Computed values

Formula  Symmetry  Case  Theory  Remark  Result
A15 Cr3Ir  -  Sn replacing Ir (Sn_Ir), 1 in 8  r²SCAN  -  substitution energy E_sub 1.38 eV
Sn4Ge2STe5  P3m1  Cl replacing Te (Cl_Te) (site 5 of 5), 1 in 20  LDA  -  substitution energy E_sub -0.32 eV
OII-hafnium(IV) oxide  -  Sn replacing Hf (Sn_Hf), 1 in 8  PET-OMat-S (machine-learned potential)  -  substitution energy E_sub 6.45 eV
CuTiGe  I4/mmm  (001) slab, 13.0 Å film  PBEsol  -  work function φ 3.60 eV
NaSi6  Cmcm  -  MACE-MPA-0 (machine-learned potential)  doubtful: it relaxed to a cell whose proportions differ from the given one's by over 8%  average volume per atom 19.4 Å^3/atom
Mg3Rh3Ge  R-3m  -  OFR2  -  N(E) within ~0.4 eV of E_F 0.223 states/eV per atom
Pt2Ni2CuRu3  I4mm  -  r²SCAN  -  N(E) within ~0.4 eV of E_F 1.410 states/eV per atom; polycrystalline shear modulus in the Voigt-Reuss-Hill approximation 114.0 GPa; isotropic Young's modulus in the Voigt–Reuss–Hill (VRH) scheme 298.4 GPa; maximum phonon frequency at Γ (simulation cell) 232.0 1/cm; energy of mixing ΔE_mix (reference states: PtNiCu2 and PtNiRu2, both in space group P4mm) 117.6 meV/atom; Poisson's ratio (Voigt–Reuss–Hill average) 0.309
NbPtCu  P-6m2  -  r2SCAN+SOC  -  N(E) within ~0.4 eV of E_F 0.596 states/eV per atom
Mg3Rh2Cu  P4/mmm  -  optB88-vdW  doubtful: it includes the strain energy of another functional's geometry  ΔE_f -0.42 eV/atom
VRuIr6  P4/mmm  neutral Ir-on-Ru antisite defect (Ir_Ru), 32-atom cell, from the pure elements  PBEsol  -  defect formation energy 0.12 eV
Pb7S2Se5  C2/m  neutral Pb vacancy (site 1 of 4), 42-atom cell, from the pure elements  HSE06  doubtful: it includes the strain energy of another functional's geometry  defect formation energy 2.55 eV
Ni3V2O8  Cmce  Li substituting for V, 1 in 4  PBEsol  doubtful: the moment doesn't fit the electron count, so bands are partly filled on this k-mesh  net spin magnetisation per cell 9.617 μ_B; largest local magnetic moment (spin contribution) 1.425 μ_B
InGa3As4  Pm  neutral As-on-In antisite defect (As_In), 32-atom cell  LDA  -  calculated E_LUMO − E_HOMO 0.000 eV
TiTaCr  Imma  -  HSE06  -  N(E) within ~0.4 eV of E_F 0.625 states/eV per atom
In2Al5P4As3  R3m  neutral missing As atom (V_As) (site 1 of 3), 42-atom cell  LDA  doubtful  net spin magnetisation per cell 0.480 μ_B; largest local magnetic moment (spin contribution) 0.045 μ_B
Fe3Co2Pt  P-3m1  -  r²SCAN  -  compression modulus 197 GPa